Task: estimate the r2SCAN result for the (100) surface of CaRuIrSi2 in I-4m2 (4.1 Å film).
Answer: mean distance to the nearest neighbour 2.455 Å, distance between the film's outermost nuclei 2.284 Å and shortest distance between two atoms 2.298 Å

Q: What does HSE06 give for a (100)-oriented Ga1 I2 surface in C2 (thickness t = 12.4 Å)?
A: The calculated band gap is 3.43 eV.

Q: What does HSE06 give for a (010)-oriented In1 Na5 O4 surface in Pmmn (thickness t = 11.4 Å)?
A: The calculated smallest direct gap is 2.654 eV.

Task: estimate the AM05 result for platinum at the germanium position in Co2 Ge1 Mn1 in Fm-3m (sublattice concentration 1/8) (remark: doubtful: the result may owe much to the strain of another method's geometry).
Answer: spin polarisation near the Fermi level 22.64 % and net spin moment of the cell 40.27 μB

Q: What does PBEsol+DMFT give for a 2D sheet of Cl6 Cu2 Mo1 in R-3 (2 monolayers)?
A: The largest lasting moment of a d shell in the paramagnet is 2.170 μB and the largest instantaneous moment of a d shell is 2.591 μB.

Q: What does PBEsol give for ruthenium at the cobalt position in B2 CoAl in Pm-3m (sublattice concentration 1/16)?
A: The substitution energy is -0.16 eV.

Q: What does GW (G0W0@r²SCAN) give for CdZnTe2 in Pmc21?
A: The calculated band gap is 2.01 eV.

Task: estimate the LDA result for a (001) thin film of Nb (around 14 angstroms thick, outermost niobium swapped out for titanium).
Answer: density of states within about 0.2 eV of the Fermi level 1.680 states/eV per atom, spin polarisation near the Fermi level 0.31 % and largest spin moment on one atom 0.334 μB

Task: estimate the PBEsol result for cobalt at the copper position in Ag1 Cu1 In1 Sc1 in F-43m (sublattice concentration 1/8).
Answer: lattice constant a 6.505 Å, mean distance from the doped site to its 8 nearest neighbours 2.780 Å and change in volume per atom -0.393 %

Q: What does r2SCAN give for neutral phosphorus on the indium site (site 4 of 4) in As2 In8 P5 Sb1 in Amm2 (32 atoms per supercell)?
A: The mean outward shift of the defect site's first shell of neighbours is -0.194 Å and the largest shift of a host atom is 0.242 Å.

Q: What does PBEsol give for lead at the aluminum position (site 2 of 2) in Al3 Fe4 Ge1 in P4/mmm (sublattice concentration 1/12)?
A: The substitution energy is 3.11 eV.

Q: What does BEEF-vdW give for a (001)-oriented Nb1 P1 Ru1 surface in Pnma (thickness t = 7.1 Å)?
A: The work function is 4.31 eV.

Task: estimate the PBEsol result for Lu substituting for Hf (8-fold site) in Hf3GeO8 in I-42m (1 in 12) (remark: doubtful).
Answer: net spin moment of the cell 0.471 μB and largest spin moment on one atom 0.025 μB

Task: estimate the TM result for Cu4 Pd1 Ta1 in F-43m.
Answer: density of states within about 0.4 eV of the Fermi level 0.462 states/eV per atom

Task: estimate the PBEsol result for a neutral native fluorine interstitial in Cs2 F4 O2 Os1 in C2/m (36 atoms per supercell) (remark: doubtful: differences from other cells or methods may come from unequal k-meshes, smearings or other settings).
Answer: largest spin moment on one atom 0.170 μB

Q: What does HSE06 give for the (100) surface of ZrV2B2 in I4/mmm (6.8 Å film)?
A: The work function is 4.23 eV.

Q: What does r²SCAN+rVV10 give for manganese at the cobalt position in Co1 Pt3 in Pm-3m (sublattice concentration 1/8)?
A: The substitution energy is -1.47 eV.

Q: What does r2SCAN give for AgInSeTe in R3m?
A: The volume is 31.3 Å³ per atom.

Q: What does r2SCAN give for As3 Ba1 Cu3 Sr2 in R32?
A: The formation energy is -0.91 eV per atom.

Q: What does PBEsol give for carbon at the nitrogen position in Ga1 Hf3 N2 in P6_3/mmc (sublattice concentration 1/16)?
A: The substitution energy is 1.54 eV.

Task: estimate the r2SCAN result for a (11-20)-oriented Al1 As1 Se1 Zn1 surface in R3m (thickness t = 8.0 Å).
Answer: ionization energy 5.86 eV

Q: What does r2SCAN give for a (10-10) thin film of Ni1 Zn3 Zr2 (~9 Å thick, indexed on the ordered crystal's axes) (remark: doubtful)?
A: The work function is 3.60 eV.

Task: estimate the PBEsol result for a (110)-oriented Au1 Pd3 Zn4 surface in P4/mmm (thickness t = 10.2 Å).
Answer: work function 4.70 eV

Task: estimate the LDA result for the neutral manganese vacancy in Mg2 Mn1 Ni3 in P6_3/mmc (36 atoms per supercell).
Answer: density of states within about 0.4 eV of the Fermi level 0.774 states/eV per atom, spin polarisation near the Fermi level 1.98 %, net spin moment of the cell 19.18 μB and largest spin moment on one atom 3.384 μB